Simulation summary

r2SCAN+rVV10 predicts that ordered NbReS3.5Te0.5 (No. 6) (+0.5% axial strain in the [010] direction) has a directional harmonic mean hole mass ⟨1/m_h*⟩⁻¹ of 1.092 m0.
LDA gives Na2TlNbO4 (No. 121) (-1% (110) biaxial strain) a directional harmonic mean hole mass ⟨1/m_h*⟩⁻¹ of 1.853 m0, a strain energy of 0.480 meV atom⁻¹ and a ⟨σ_∥⟩ (tension positive) of -0.490 GPa.
r2SCAN predicts that LiY2RuO6 (No. 14) (remark: doubtful) has a directional harmonic mean hole mass ⟨1/m_h*⟩⁻¹ of 2.282 m0.
PBEsol predicts that Li2ZnSiS2Te2 (C2) has a directional harmonic mean hole mass ⟨1/m_h*⟩⁻¹ of 1.101 m0 and a 50th-percentile optical transition energy of 4.994 eV.